Simulation summary

- hydroxylated MgO(111) surface with 13.1 bridging OH groups per nm², Mg atom (in HMgO; bonded to O, and to 3 O of the surface) of the adsorbed product of the step O-Mg(C5H5)* + H2O → O-Mg(OH)* + CpH (earlier: MgCp2 binds at O-H and loses Cp as CpH), at a coverage of 1.09/nm²: HSE06 ΔSCF on r²SCAN+rVV10 geometries (remark: not checked against measurements; the product may have lower forms) core-level Mg 2p3/2 binding-energy shift (relative to Mg bonded to 10 C in gaseous MgCp2) -4.19 eV